compound	space group	theory	result
ZnNi2Nb	Pmmn, No. 59	r²SCAN	nearest-neighbour Ni–Zn distance 2.50 angstrom; nearest-neighbour Nb–Ni distance 2.54 angstrom
Al2CaSr2P4	C2/m, No. 12	r²SCAN	nearest-neighbour Al–P distance 2.29 angstrom; nearest-neighbour Ca–P distance 2.86 angstrom; nearest-neighbour Sr–P distance 3.12 angstrom
AlOsFeNb	F-43m, No. 216	r²SCAN	nearest-neighbour Fe–Al distance 2.63 angstrom; nearest-neighbour Nb–Fe distance 2.63 angstrom; nearest-neighbour Nb–Os distance 2.63 angstrom
VMg6CaO8	P4/mmm, No. 123	r2SCAN+U	nearest-neighbour Mg–O distance 2.02 angstrom; nearest-neighbour Ca–O distance 2.16 angstrom; nearest-neighbour V–O distance 2.16 angstrom